{"compound": "cubic ordered AgBr0.75Cl0.25", "space_group": "#221", "method": "SevenNet-0 (machine-learned potential)", "volume per atom [A^3/atom]": 24.5}